r²SCAN run on Sn₂Ge₂STeSe₂ [No. 6] (remark: doubtful: it includes the strain energy of another functional's geometry) finished: E_mix (ref. Sn₂Ge₂SSe₃ and Sn₂Ge₂STe₃, both Pm) = -0.896 meV per atom
PBE0 run on Sn₂Ge₂STe₂Se [No. 6] (remark: doubtful: it includes the strain energy of another functional's geometry) finished: E_mix (ref. Sn₂Ge₂SSe₃ and Sn₂Ge₂STe₃, both Pm) = 15.47 meV per atom